Computed values

crystal & space group & case & method & result \\
\hline
AgAuIn & I4mm & - & r²SCAN & zz component of the Au electric-field-gradient tensor in its principal axis system -14.7 ×10²¹ V/m²; Au-site field-gradient asymmetry parameter 0.00; magnitude of C$_Q$(Au) 194 MHz; highest-frequency Au NQR line 97.1 MHz \\
o-HfO$_2$ & #29 & gadolinium substituting for hafnium, in the growth regime where the defect forms most readily & r2SCAN with HSE06 band edges & defect formation enthalpy with the Fermi energy at midgap -0.22 eV \\